Computed values

the reaction cyclo[C(CCH2)CHCH(O)CHCHCH]* + O* → cyclo[C(CCH)CHCH(O)CHCHCH]* + OH* on Mo(111) / RPBE//rev-vdW-DF2 (remark: not checked against measurements) / ΔE<sub>r</sub> (each adsorbed species calculated separately): 0.20 eV
Re(0001) with 8.6 O/nm² on the terrace, etch step *ReO + *O → ReO2(g) (the Re is an adatom, and takes O from the terrace), 1.05 nm² cell / rev-vdW-DF2//r2SCAN+rVV10 (remark: not checked against measurements) / reaction energy to the most stable adsorbed product state found: -0.11 eV
bare Ru(0001) surface, reaction Ru(chd)(CO)3 → Ru(chd)(CO)2* + CO* (Ru(chd)(CO)3 = tricarbonyl(1,3-cyclohexadiene)ruthenium), 1.01 nm² cell / RPBE//r2SCAN+rVV10 (remark: not checked against measurements) / adsorbed-product state energy with respect to the isolated reactants (with annealing of the surface): -1.74 eV
OH-terminated amorphous SiO<sub>2</sub> (4.1 OH nm⁻²), reaction [C4H9O3P]H* + HfCl4 → [C4H9O3P]HfCl3* + HCl at a full inhibitor layer of butylphosphonic acid (bound by BuPO3H2 + OH* → PC4H10O3* + H2O; 3.4 per nm²), less one molecule per cell,, 1.45 nm² cell / HSE06-D3(BJ)//r2SCAN+rVV10 (remark: not checked against measurements; one patch of a glass that a learned potential made; the separated products may be too high; the slab has a lower form) / net reaction energy with reactants and products at infinite separation: -1.18 eV
hfac ligand loss on Ir(111) (Zn(C<sub>2</sub>H<sub>5</sub>)(hfac)* → Zn(C<sub>2</sub>H<sub>5</sub>)* + hfac*), hfac: hexafluoroacetylacetonate / RPBE//rev-vdW-DF2 (remark: this method puts whole depositions too far uphill) / ΔE<sub>r</sub> (each adsorbed species calculated separately): 0.02 eV